First-principles data

* Be1 Hg4 Se5 (I-4), +2% biaxial strain in the (001) plane, other dimensions held: vdW-DF2 (remark: without LO-TO splitting) highest-frequency Γ mode without LO–TO splitting 342 cm⁻¹